Na4Ga3Ge3O12Br (P-43n)
functional: r2SCAN
r2SCAN gap without the coupling: 4.08 eV

In4O9Ra3 (R-3m)
functional: r2SCAN
r2SCAN gap without the coupling: 1.98 eV

AcBaN4Np (I4mm)
functional: r2SCAN
r2SCAN gap without the coupling: 0.58 eV

Ag2I4KNa (I222)
functional: r2SCAN
r2SCAN gap without the coupling: 1.99 eV

C4H20B20Te4 (P-1)
functional: r2SCAN
r2SCAN gap without the coupling: 2.48 eV

O4PtZn2 (P4_322)
functional: r2SCAN
r2SCAN gap without the coupling: 2.20 eV

CuK2NbSe4 (Fddd)
functional: r2SCAN
r2SCAN gap without the coupling: 1.87 eV

Ag3BrCl2 (Cc)
functional: r2SCAN
r2SCAN gap without the coupling: 1.51 eV

F3Ga (Pm-3m)
functional: r2SCAN
r2SCAN gap without the coupling: 5.58 eV
experiment: F3Ga (R-3c): band gap 9.8 eV

Rb2ScTe4Y (P2/m)
functional: r2SCAN
r2SCAN gap without the coupling: 1.33 eV

C7H7Br2N (P2_1/c)
functional: r2SCAN
r2SCAN gap without the coupling: 3.58 eV

As4Be5K2 (Cmcm)
functional: r2SCAN
r2SCAN gap without the coupling: 1.56 eV